First-principles data

Within DFT-PBE, CoGaH<sub>5</sub>Li [P4/nmm, no. 129] is found to have a magnetization M of 0.00 μB per atom.
ZnBe2MoN4 [Pc] was studied in DFT (r2SCAN), where its volumetric mass density equals 4.98 g cm⁻³ and its atomisation energy per atom equals 4.94 eV atom⁻¹.
Within hybrid DFT (HSE06), AuCs<sub>2</sub>Ge<sub>4</sub>Rb [Pmmn, no. 59] is found to have a calculated smallest direct band-gap energy E<sub>g</sub>,dir of 1.39 eV.
Within DFT (r2SCAN), C<sub>2</sub>CaO<sub>6</sub>Zn [I-42d, no. 122] is found to have a volumetric mass density of 3.29 g cm⁻³, a formation energy with respect to competing phases of 58 meV/atom and an atomisation energy per atom of 5.53 eV atom⁻¹. When C2CaO6Zn (minrecordite, R-3) is measured, the density is 3.45 g/cm³.
AlCrF<sub>5</sub> [P-1, no. 2] was studied in r2SCAN+U, where its volume equals 13.0 Å3/atom.
vanadium oxydifluoride [Fdd2, no. 43] was studied in DFT (r2SCAN), where its magnetization M equals 0.25 μB per atom.
PbMn2O3(CO3) [#146] was studied in r2SCAN+rVV10 (remark: the magnetic order is undecided), where its maximum atomic magnetic moment μ<sub>max</sub> equals 4.16 μB, its saturation magnetization equals 0.30 T and its energy by which FM order is favored over the best competing order equals -48 meV per magnetic atom.
Cr<sub>2</sub>LiO<sub>4</sub> [C2/m, no. 12] was studied in PBE+U (remark: the magnetic order is undecided), where its magnetization M equals 0.71 μB per atom.
Within r2SCAN+U+rVV10, Al2VO3(OH)3 [Pnma] is found to have a calculated band gap E<sub>g</sub> of 1.63 eV.
Na2LiVO4 [I-4] was studied in DFT (r2SCAN), where its volume equals 12.9 Å3/atom.
Br<sub>10</sub>Fe<sub>2</sub>Hf [P-1, no. 2] was studied in r2SCAN+rVV10, where its formation energy equals -1.02 eV atom⁻¹.
Nb<sub>3</sub>RuS<sub>6</sub> [P6<sub>3</sub>22, no. 182] was studied in DFT (LDA), where its magnetization M equals 0.00 μB per atom.
AuK<sub>2</sub>P [Cmcm, no. 63] was studied in r2SCAN+rVV10, where its volumetric mass density equals 4.67 g cm⁻³, its formation energy with respect to competing phases equals -63 meV/atom and its atomisation energy per atom equals 2.88 eV atom⁻¹.
spinel CdLu<sub>2</sub>Se<sub>4</sub> (gap: G0W0, wavelength: 589, thickness: 500) was studied in G0W0@r2SCAN, where its calculated E<sub>g</sub> (G0W0, target gap for shifting the spectrum) equals 2.02 eV.
I<sub>12</sub>NiSc<sub>7</sub> [R-3, no. 148] was studied in r2SCAN+rVV10 (remark: the magnetic order is undecided), where its magnetization M equals 0.00 μB per atom.
AlPd<sub>5</sub>Sm [P4/mmm, no. 123] was studied in DFT-PBE, where its volume equals 17.5 Å3/atom.